Simulation summary

| compound | system | theory | remark | result |
|---|---|---|---|---|
| one Ti atom adsorbed on 4% biaxially tensile-strained free-standing pristine monolayer h-BN | at its adsorption site | r2SCAN+rVV10 | this method missed its lab check | distance from the sheet's mid-plane 1.96 Å |
| one Ir atom adsorbed on 4% biaxially tensile-strained free-standing pristine monolayer 1H-WSe₂ | at its adsorption site | r2SCAN+rVV10 | this method missed its lab check | distance from the sheet's mid-plane 2.59 Å |
| single W atom on freestanding graphene with a double vacancy | at its adsorption site | r2SCAN+rVV10 | this method missed its lab check | distance from the sheet's mid-plane 0.79 Å |
| one Pt atom on free-standing monolayer 1H-MoS2 with two neighbouring empty S columns | at the transition state for passing through | r2SCAN+rVV10 | - | distance from the sheet's mid-plane 0.21 Å; Bader charge of Pt -0.78 e; Hirshfeld moment of Pt 0.00 μB; net spin moment 0 μB; shortest Pt-Mo distance 2.32 Å; deformation energy of the sheet 3.05 eV |